Calculated properties

[r2SCAN] Ti_Si + H near the HfO₂/SiO₂/Si₀.₇₅Ge₀.₂₅(001) interface, Si₀.₇₅Ge₀.₂₅ pseudomorphically strained to Si, 3.2 Å into the Si0.75Ge0.25 from interface 1, the upper (001) face of Si0.75Ge0.25 against SiO2 (remark: one site in one model; not checked against measurements): binding energy (positive if bound) relative to interstitial H 6.6 Å into the Si0.75Ge0.25 (Fermi level at mid-gap of Si0.75Ge0.25) = 1.44 eV, binding energy (positive if bound) relative to interstitial H 6.6 Å into the Si0.75Ge0.25 (Fermi level at the CBM of Si0.75Ge0.25) = 1.30 eV
[PBEsol] Si(100)-(2×1), with one H on each dimer atom, band of the skeletal bend at CH bonded to two C and Hf (mixed with the antisymmetric Hf-C stretch of CH bonded to two C and Hf; skeletal bend at C bonded to three C and Hf; the 3rd highest in wavenumber of 3 such; one mode per cell) at the reacting site after the step Si-H* + Hf(MeCp)2Me(OMe) → Si-Hf(MeCp)2(OMe)* + CH4, 1.2 nm² cell (remark: not checked against measurements; the product may have lower forms): infrared intensity (per cell, field normal to the surface) = 0.1 km/mol
[HSE06] α-GaN, Pt substituting for Ga, charge +1, spin 1, about Cs symmetry, nucleus: Ga with 4 N at 1.94 to 1.95 Å, 3.28 Å from the atom with the most spin, mean of 2 alike (remark: the ground state is unsure): quadrupole coupling eQVzz/h of ⁶⁹Ga = 6.00 MHz, field-gradient asymmetry η = 0.87, net spin on the atom (in its Voronoi cell) = 0.006 electrons, net s spin on the atom (in its PAW sphere) = -0.001 electrons, net p spin on the atom (in its PAW sphere) = -0.001 electrons, net d spin on the atom (in its PAW sphere) = 0.007 electrons
[HSE06 on r²SCAN geometries] amorphous In-Ga-Zn-O (In:Ga:Zn = 1:3:2), O atom (bonded to 2 Ga and 1 Zn; 3.86 Å from the defect) at an O vacancy (charge 0; the missing O was bonded to 2 Ga and 1 Zn; nearest metals Ga at 1.7 Å, Ga at 1.7 Å, Zn at 2.8 Å, Ga at 3.2 Å and Ga at 3.3 Å) (remark: such values missed their lab check; a learned potential made the glass): quadrupole coupling C_Q of ¹⁷O = 4.17 MHz